Calculated properties

Mg2HgZnSeTe3 (Pmm2)
functional: LDA
ΔEf: -0.60 eV/atom

Nb8In (I4/mmm, tetragonal)
functional: HSE06
ΔEf: -0.02 eV/atom

Cu2FeAlO4 (P312)
functional: PBEsol
remark: doubtful: the cell isn't fully relaxed
ΔEf: -1.54 eV/atom

Co3Fe3Cu2 (Cmmm, orthorhombic)
functional: HSE06
remark: doubtful: the cell isn't fully relaxed
ΔEf: -0.09 eV/atom

Mg3RuPd2InPb2 (Amm2, orthorhombic)
functional: r²SCAN+rVV10+SOC
ΔEf: -0.27 eV/atom

Cu2Pb2PBi3 (C2, monoclinic)
functional: HSE06
remark: doubtful: it includes the strain energy of another functional's geometry
ΔEf: 0.16 eV/atom

GdAsSO2 (Cm)
functional: SevenNet-l3i5 (machine-learned potential)
ΔEf: -1.85 eV/atom

Cd3SiS2F6 (P-3m1)
functional: LDA
remark: doubtful: it includes the strain energy of another functional's geometry
ΔEf: -2.05 eV/atom

HgZn6Te7 (I-4m2)
functional: optB88-vdW
remark: doubtful: it includes the strain energy of another functional's geometry
ΔEf: -0.30 eV/atom

AlB3Sb4 (R3m, rhombohedral)
functional: PBEsol
ΔEf: 0.39 eV/atom

TiMoFe2As4 (Pm, monoclinic)
functional: r2SCAN
ΔEf: -0.36 eV/atom

Ir2HgGa (Fm-3m, cubic)
functional: PET-MAD-S 1.6 (machine-learned potential)
ΔEf: 0.17 eV/atom

MgSc5Mn3Ni3 (Imm2, orthorhombic)
functional: PBEsol
ΔEf: -0.05 eV/atom

La2SmAg (I4/mmm, tetragonal)
functional: PBEsol
remark: not the ground state
ΔEf: -0.10 eV/atom

Ag2Co8Ni (C2/m, monoclinic)
functional: r2SCAN
ΔEf: 0.19 eV/atom

ScAlGe (Cmcm, orthorhombic)
functional: MS1
remark: doubtful: it includes the strain energy of another functional's geometry
ΔEf: -0.62 eV/atom

Bi2LaGaO6 (R3)
functional: WC
remark: doubtful: it includes the strain energy of another functional's geometry
ΔEf: -1.87 eV/atom

Co3Pt2Si5 (P4/mmm, tetragonal)
functional: PBEsol
ΔEf: -0.40 eV/atom

Mn2NbTe4 (C2/m)
functional: r2SCAN
ΔEf: -0.47 eV/atom

Bi2Sb2STe5, sheet
functional: r2SCAN
remark: doubtful: it includes the strain energy of another functional's geometry
ΔEf: -0.19 eV/atom

InB6Sb7 (R3, rhombohedral)
functional: SevenNet-0+D3(BJ) (machine-learned potential)
ΔEf: 0.35 eV/atom

MgNiAgIn (P-42m)
functional: r2SCAN
ΔEf: -0.14 eV/atom

C12H12Cl4AgN2 (P-1, triclinic)
functional: rVV10
remark: doubtful: a missing or small moment may come from starting with too little spin, or none
ΔEf: -0.25 eV/atom

ordered Cd0.375Zn0.625Te (R3m, rhombohedral)
functional: MS-PBEl
remark: doubtful: it includes the strain energy of another functional's geometry
ΔEf: -0.42 eV/atom

Hf2Ir3Ni4 (C2/m, monoclinic)
functional: PBEsol
ΔEf: -0.38 eV/atom

C14H14I2N2OZn (P-1)
functional: r²SCAN+D3(BJ)
ΔEf: -0.20 eV/atom

SnGeSeTe3 (Cmc21, orthorhombic)
functional: rev-vdW-DF2
ΔEf: -0.11 eV/atom

Ti2SnSSe5 (Cm, monoclinic)
functional: r²SCAN+D3(BJ)
ΔEf: -0.99 eV/atom

In2CoNiSb2 (R3m)
functional: BEEF-vdW
ΔEf: -0.06 eV/atom

Zr2TiSe3Te3 (P3m1)
functional: LDA
remark: doubtful: it includes the strain energy of another functional's geometry
ΔEf: -1.08 eV/atom

D022 TaAl3 (I4/mmm, tetragonal)
functional: HSE06
ΔEf: -0.41 eV/atom
experiment: formation enthalpy = -26.1 kcal/mol (298 K)

MgScHf (I4mm)
functional: PBEsol
ΔEf: -0.01 eV/atom